Q: What does r2SCAN give for tetragonal InV$_2$O$_4$ (No. 141)?
A: The formation energy from the elements is -2.3 eV atom⁻¹.

Task: estimate the r2SCAN result for ScTi8O6 (P2/m).
Answer: formation energy from the elements -2.4 eV atom⁻¹

Task: estimate the HSE06 result for CuZn2AlS4 (P-42m).
Answer: formation energy from the elements -1.0 eV atom⁻¹

Task: estimate the PBEsol result for Rh2TlAs2 (I4/mmm).
Answer: formation energy from the elements -0.3 eV atom⁻¹

Q: What does r2SCAN+U give for La4Zn2TaVO12 (P-1)?
A: The formation energy from the elements is -3.2 eV atom⁻¹.

Q: What does r2SCAN give for RbSc4Zr2B10O2 (P-6m2)?
A: The formation energy from the elements is -1.4 eV atom⁻¹.

Q: What does r2SCAN+rVV10 give for tetragonal LiSmSi (No. 129)?
A: The formation energy from the elements is -0.6 eV atom⁻¹.

Q: What does r2SCANh give for delafossite LaCuO$_2$ (No. 166)?
A: The formation energy from the elements is -2.5 eV atom⁻¹.

Task: estimate the r2SCAN result for orthorhombic MnCo$_3$B$_2$ (No. 42).
Answer: formation energy from the elements -0.3 eV atom⁻¹

Task: estimate the r2SCAN result for orthorhombic Mo$_{16}$Ga$_5$Al$_7$B$_{16}$ (No. 35).
Answer: formation energy from the elements -0.4 eV atom⁻¹

Q: What does r2SCAN give for trigonal Li$_2$Sr$_2$Mg$_2$SiTeSe$_2$ (No. 164)?
A: The formation energy from the elements is -1.3 eV atom⁻¹.

Task: estimate the r2SCAN result for monoclinic KLaMgWO$_6$ (No. 7).
Answer: formation energy from the elements -2.9 eV atom⁻¹